randomly deposited and annealed hydrogen on BCC W(100) (surface density 8.1 atoms/nm²), mean over 2 configurations, 161 Å² surface unit cell
functional: LAK + Boltzmann transport
remark: the same calculation in r2SCAN missed its lab check; the bare face reconstructs in this cell
diffuse scattering fraction 1 - p (0 for specular scattering): 0.785
Δρ·d per surface, thick-film limit: 17.99 μΩ cm nm

a-InGaZnO (In:Ga:Zn = 3:1:2), O atom (bonded to 2 In, 1 Ga and 1 Zn; 2.77 Å from the defect) at an O vacancy holding one H (charge -1; as H on metal; the missing O was bonded to 2 In and 2 Zn; nearest metals In at 1.3 Å, In at 1.7 Å, In at 2.8 Å, Zn at 3.8 Å and Ga at 3.8 Å)
functional: r²SCAN
remark: such values missed their lab check; a learned potential made the glass; metals trap two of the electrons, and in HSE06 such forms are almost never as stable as charge +1
nuclear quadrupole coupling constant C_Q of ¹⁷O: 1.43 MHz
EFG asymmetry parameter η: 0.51

amorphous HfO2 with 6.7×10¹⁴ OH/cm², reaction FC6H4NH2 → FC6H4NH2* (which only swaps a proton with the surface), 1.19 nm² slab cell, gas phase at 10 Pa
functional: transition-state theory on rev-vdW-DF2//r²SCAN+rVV10
remark: this method missed its lab check on sticking probabilities; a lower path may exist; one patch of a glass that a learned potential made; other bonds change too; the saddle may be that of another motion; the step only swaps a proton, and leaves the molecule whole
log10 k_r (reverse reaction, k_r in s⁻¹) at 250 °C: 2.2

one Ru atom on a free-standing octahedral (1T) PtSe2 monolayer missing one Se atom from its upper face, adsorption site on approach from below
functional: r²SCAN+rVV10
remark: this method missed its lab check
height relative to the layer mid-plane (negative below): -2.77 Å

amorphous InGaZnO4 quenched at 270 K/ps, O atom (bonded to 2 Ga and 1 Zn; 3.10 Å from the defect) at interstitial H (charge -1; as H on metal; nearest metals In at 1.7 Å, Zn at 3.0 Å, Ga at 3.2 Å, Zn at 3.4 Å and Zn at 3.5 Å)
functional: LAK on r²SCAN geometries
remark: such values missed their lab check; a learned potential made the glass; usually not the lowest form at this charge
nuclear quadrupole coupling constant C_Q of ¹⁷O: 5.03 MHz

Y-substituted m-phase ZrO2 (P21/c) with an Y cation fraction of 12.5% and a compensating O-vacancy fraction of 3.12%, lattice-matched to the polar phase's (111) plane under +2% biaxial strain, own minimum-energy orientation, cation disorder from a single Zr28Y4O62 SQS
functional: r²SCAN
remark: not checked against measurements
direction-averaged clamped-strain static permittivity: 20.9
zero-frequency out-of-plane permittivity, strain-clamped, with long axis roughly 55° and twofold axis roughly 55° from the film normal and the normal in the obtuse monoclinic angle: 21.3
mean electronic dielectric constant: 4.80
ε_min^S (static, smallest principal value): 18.0
middle principal static relative permittivity at fixed strain: 21.6
largest eigenvalue of the static dielectric tensor at fixed strain: 23.1

diamond cubic Si (space group Fd-3m), vanadium at an interstitial site, charge +2, spin 3/2, about Td symmetry, nucleus: Si with 4 Si at 2.34 to 2.42 Å and 1 V at 2.48 Å, 2.48 Å from the atom with the most spin, mean of 4 alike
functional: HSE06
integrated spin magnetization in the atom's Voronoi volume: 0.016 electrons
PAW-sphere s spin population of the atom: -0.006 electrons
l = 1 component of the spin population in the atom's PAW sphere: -0.017 electrons
N_d↑ − N_d↓ in the atom's PAW sphere: 0.011 electrons

Zn-Nb co-doped wurtzite GaN with 8.33% Zn and 4.17% Nb on the cation sites, zero stress, one Ga42Zn4Nb2N48 SQS supercell, coherent switching path through the planar layered-hexagonal structure
functional: LDA
remark: the same calculation in r2SCAN+rVV10 missed its lab check; real films switch at far lower fields
forward intrinsic coercive field (maximum-slope estimate from the switching path): 33.4 MV/cm
E_c,int from the path's maximum slope, backward direction: 34.3 MV/cm

clean (110)-oriented RuAl surface, Si atom (in SiH; bonded to H, and to 2 Ru of the surface) of reacted SiH3Cl (split into SiH (on Ru), 2 × H (on Ru) and Cl (on Al and Ru)), θ = 1.00 nm⁻²
functional: PBEsol ΔSCF on r²SCAN+rVV10 geometries
remark: not checked against measurements; other products may be lower
Si 2p3/2 binding energy plus the adsorbate-free surface's work function, minus the 2p3/2 binding energy of Si bonded to 3 H and Cl in gaseous SiH3Cl: -3.86 eV

tetragonal (P42/nmc) ZrO2 with Al on 6.25% of the cation sites and compensating vacancies on 1.56% of the O sites, stress-free, one quasi-random Zr30Al2O63 cell
functional: LDA
remark: the same calculation in r2SCAN+rVV10 missed its lab check
direction-averaged clamped-strain static permittivity: 36.4
ε_min^S (static, smallest principal value): 21.6
middle principal static relative permittivity at fixed strain: 40.8
largest eigenvalue of the static dielectric tensor at fixed strain: 46.7

reaction Al(CH3CH(CH2)CH3)2(CH3)* → Al(CH3CH(CH2)CH3)2* + CH3* on Al-terminated γ-TiAl(110)
functional: harmonic transition-state theory on optB88-vdW//rev-vdW-DF2
remark: the same calculation in rev-vdW-DF2 missed its lab check on barriers
log10(k_f/s⁻¹) at 200 °C: 12.5
log10(k_f/s⁻¹) at 300 °C: 12.5
log10(k_f/s⁻¹) at 400 °C: 12.6
log10 of the reverse rate constant in s⁻¹ at 300 °C, per site at unit coverages: 9.7
log10 of the reactive sticking coefficient at 300 °C: 0.0

copper (100) surface, bare before adsorption, with 11.8 × 10¹⁴ Br atoms/cm² adsorbed, reaction 1/2 Br2(g) → Br(surface), surface unit cell of 1.01 nm²
functional: r²SCAN+rVV10
remark: this method missed its lab check; a rebuilt layer, which a real surface needn't reach
coverage-averaged reaction energy, 0 → this coverage: -1.61 eV
incremental reaction energy, averaged from 7.9 per nm² up to this coverage: -0.43 eV

wet-etch reaction in which aqueous HF2⁻ cleaves the Si-O bond of Si(OH)3-OPO(OH)2 (a molecular model of phosphosilicate glass), 3 added explicit waters, c(etchant) = 1 mol/L, along the associative path
functional: ωB97M-V/SMD//B3LYP-D4
remark: this method missed its lab check
Gibbs free energy barrier at 25 °C (largest rise from the reactants or any preceding minimum): 25.6 kJ/mol
per-bond log10 TST rate (rate in s⁻¹) for 1 M etchant at T = 25 °C: 8.3

AlCl3 on H-terminated Ge(111), all top-layer Ge dangling bonds capped by H, undissociated, 0.80 molecules/nm²
functional: ωB97M-V//r²SCAN+rVV10
remark: not checked against measurements
E_ad referenced to 0.5 Al2Cl6: -0.03 eV

the gas-phase dissociative electron attachment e⁻ + Al(EtCp)Me → Al(EtCp) + CH3⁻
functional: B2GP-PLYP-D3(BJ)//ωB97X-D3(BJ)
remark: not checked against measurements
thermodynamic threshold (T = 0 K): 1.06 eV

gas-phase oxidative addition Ir(hfac)(CO)2 + H2 → IrH2(hfac)(CO)2, hfac: hexafluoroacetylacetonate
functional: ωB97M-V//ωB97X-D3(BJ)
quantum tunnelling correction factor at 100 °C from the Eckart model for the highest transition state: 1
quantum tunnelling correction factor at 200 °C from the Eckart model for the highest transition state: 1
quantum tunnelling correction factor at 300 °C from the Eckart model for the highest transition state: 1
quantum tunnelling correction factor at 400 °C from the Eckart model for the highest transition state: 1